compound; system; functional; remark; result
clean tungsten (110) surface; "reaction [C5H7O2]* + Mo(NtBu)2(NMe2)2 → NMe2* + [C5H7O2]Mo(NtBu)2(NMe2)* (Mo(NtBu)2(NMe2)2 = bis(tert-butylimido)bis(dimethylamido)molybdenum) at a full inhibitor layer of acetylacetone (enol) (bound by Hacac → C5H7O2* + ½ H2; 2.7 per nm²), less one molecule per cell,, in-plane cell area 1.48 nm²"; optB88-vdW//r²SCAN+rVV10; not checked against measurements; ΔE_rxn (separated reactants → adsorbed products) -0.77 eV
otherwise H-covered Ge(001)-2×1; reaction Ge2H6(g) → GeH3* + GeH3* (dissociative adsorption) at the two atoms of one dimer (bare Ge and bare Ge), 2.56 nm² cell; HSE06-D3(BJ)//r²SCAN+rVV10; "not checked against measurements; other bonds change too; the product isn't quite the equation's"; product energy referenced to the separated reactants -0.80 eV
β-Si3N4(0001) surface terminated with 6.0 OH nm⁻² and 6.0 NH nm⁻²; reaction OH* + BuSH → SBu* + H2O (BuSH = butanethiol), in-plane cell area 1.50 nm²; ωB97M-V//r²SCAN+rVV10 with a CCSD(T) cluster correction; "not checked against measurements; the slab has a lower form"; "ΔE_rxn (separated reactants → adsorbed products) 0.32 eV; reaction energy from the separated reactants to the separated products 0.74 eV; desorption energy E_des of the gas-phase product 0.42 eV"
otherwise uncovered germanium (001) surface with 2×1 periodicity; reaction H* + Cl* → HCl(g) (recombinative desorption) at neighbouring atoms of two dimers in one row (Ge-H and Sn-Cl), in-plane supercell area 2.56 nm²; rev-vdW-DF2//r²SCAN+rVV10; not checked against measurements; "energy change of reaction, final state = separated products 1.31 eV; energy of reaction to the adsorbed products (desorption not included) 1.02 eV; desorption energy E_des (gaseous product) 0.29 eV"
the reaction N2H4* + O* → NH2NH* + OH* on Mo/N-terminated β-Mo2N(001); -; RPBE//rev-vdW-DF2; not checked against measurements; reaction energy for separately adsorbed reactants and products -0.26 eV
HF* → F* + H* on F-precovered Mo(110) (10.7 F atoms/nm²); slab cell with a surface area of 1.12 nm²; rev-vdW-DF2; "not checked against measurements; an adsorbed state may be short-lived; the layer rearranges into a higher form than its reference, and a lower one may exist; the layer has a lower arrangement that the search missed"; reaction energy for separately adsorbed reactants and products -1.17 eV
reaction Ru(CH3C(O)CHC(CH2)O)(acac)(CO)2* → Ru(acac)(CO)2* + CH3C(O)CHC(CH2)O* on Ru(0001); acac: acetylacetonate; rev-vdW-DF2; this method puts whole depositions too far uphill; reaction energy for separately adsorbed reactants and products -0.63 eV
SiH3F(ads) → SiH2F(ads) + H(ads) on Si-terminated RhSi(011) (MnP type, axes b < a < c); -; rev-vdW-DF2; not checked against measurements; reaction energy for separately adsorbed reactants and products -0.84 eV
reaction Mo((CH3)3CN)(N(CH3)2)2* → Mo(N(CH3)2)2* + (CH3)3CN* on Si-terminated Mo3Si(110); -; optB88-vdW//rev-vdW-DF2; this method puts whole depositions too far uphill; reaction energy for separately adsorbed reactants and products -0.59 eV
splitting of adsorbed TaCl2 into adsorbed TaCl and one chlorine adatom on the nitrogen-terminated (10-11) plane of epsilon-phase TaN; -; rev-vdW-DF2; this method puts whole depositions too far uphill; reaction energy for separately adsorbed reactants and products -0.27 eV
scission of SiFN(CH3)2* into SiN(CH3)2* and F* on the (011) face of PtSi terminated by Si (axes b < a < c); -; RPBE//rev-vdW-DF2; not checked against measurements; reaction energy for separately adsorbed reactants and products -0.29 eV
amorphous porous organosilicate (SiCOH) with a 2:3 molar ratio of methyl groups to silicon (Si27C18O45H54 structural model); reaction Si-O + HBr → Si-Br + H-O of one molecule with one Si-O bond, for one representative 1.62 Å Si–O bond, attacked Si coordinated by 4 O, leaving O by 2 Si, Si–O–Si angle 141°; r²SCAN on r²SCAN+rVV10 geometries; "the same calculation in r2SCAN+rVV10 missed its lab check on reaction energies; the glass is a bond-switching model"; reaction energy relative to the gas-phase molecule and the pristine glass (negative = exothermic) 0.33 eV
amorphous SiO2 film surface with an areal OH density of 4.1/nm²; "reaction O-H* + HfCl4 → O-HfCl3* + HCl at a full inhibitor layer of (3-aminopropyl)triethoxysilane (bound by APTES + H* → SiC7H18NO2* + C2H6O; 1.4 per nm²), in-plane cell area 1.45 nm²"; optB88-vdW//r²SCAN+rVV10; "not checked against measurements; one patch of a glass that a learned potential made; the slab has a lower form"; reaction energy from the separated reactants to the separated products -0.54 eV
reaction Ir(Me-amd)* → Ir(CH3NC(CH3)NCH2)* + H* on Al/Ir-terminated IrAl(110); Me-amd: N,N'-dimethylacetamidinate; r²SCAN+rVV10//rev-vdW-DF2; this method puts whole depositions too far uphill; reaction energy for separately adsorbed reactants and products -0.48 eV
the reaction Ti(NH3)Cl* → TiCl* + NH3* on N/Ti-terminated TiN(100); -; RPBE//rev-vdW-DF2; this method puts whole depositions too far uphill; reaction energy for separately adsorbed reactants and products 0.43 eV
reaction Hacac* → acac* + H* on Al-terminated RuAl(100); Hacac: acetylacetone (enol), acac: acetylacetonate; rev-vdW-DF2; not checked against measurements; reaction energy for separately adsorbed reactants and products -0.04 eV
bare Pt(111); "reaction MoCp2H2 → C10H11Mo* + H* (by C-H scission; MoCp2H2 = bis(cyclopentadienyl)dihydridomolybdenum), 1.07 nm² cell"; optB88-vdW//r²SCAN+rVV10; "not checked against measurements; its electronic state is in doubt"; ΔE_rxn (separated reactants → adsorbed products) -3.04 eV
SiF2(a) → SiF(a) + F(a) on the Si-terminated (112) face of the tetragonal polymorph of MoSi2; -; RPBE//rev-vdW-DF2; "not checked against measurements; the surface itself rearranges"; reaction energy for separately adsorbed reactants and products -0.19 eV
clean InN(11-20); reaction Sc (adatom) + In (top layer) → Sc (top layer) + In (adatom) (an adatom's exchange into the top layer), 1.40 nm² cell; r²SCAN+rVV10; not checked against measurements; energy change of the reaction -3.49 eV
surface reaction CH3CH2CH2_ads → CH3CH2CH_ads + H_ads on single-crystal Ir(211); -; RPBE//rev-vdW-DF2; not checked against measurements; reaction energy for separately adsorbed reactants and products -0.50 eV
bare TiSi2(001) in the C54 phase; reaction MoOF4 → MoOF3* + F*, in-plane cell area 1.57 nm²; r²SCAN+rVV10; "not checked against measurements; other bonds change too; the slab has a lower form"; ΔE_rxn (separated reactants → adsorbed products) -5.68 eV
MoCl(ads) + H(ads) → Mo(ads) + HCl(ads) on Si-terminated Mo5Si3(110); -; RPBE//rev-vdW-DF2; this method puts whole depositions too far uphill; reaction energy for separately adsorbed reactants and products 2.39 eV
WO2I2(a) → WO2I(a) + I(a) on the Si-terminated (112) face of the tetragonal polymorph of WSi2; -; r²SCAN+rVV10//rev-vdW-DF2; "this method puts whole depositions too far uphill; the surface itself rearranges"; reaction energy for separately adsorbed reactants and products -1.20 eV
the reaction CHCHCC* → CHCC* + CH* on Cu(111); -; r²SCAN+rVV10//rev-vdW-DF2; not checked against measurements; reaction energy for separately adsorbed reactants and products 1.55 eV